First-principles data

When YScGe2O7 [C2, no. 5] is calculated with r2SCAN+D3(BJ)-ATM, the effective mass of electrons is 0.48 m₀. We ran r²SCAN on Ga7P2As2Sb3 [I-4m2] and found that its effective mass of electrons is 0.06 m₀. When Rb2Sb2STeSe2 [P1, no. 1] is calculated with LDA, the effective mass of electrons is 0.37 m₀. When MgCdZn4O6 [Pmm2, no. 25] is calculated with GGA-PBEsol, the effective mass of electrons is 0.15 m₀.